Calculated properties

KAgAlF5 (Pmmm) was studied in PBE+D3(BJ) (remark: doubtful: the cell and its end members may not have kept one structure), where its mixing enthalpy with respect to P4/mmm K2AlF5 and P4/mmm Ag2AlF5 equals -0.405 meV/atom.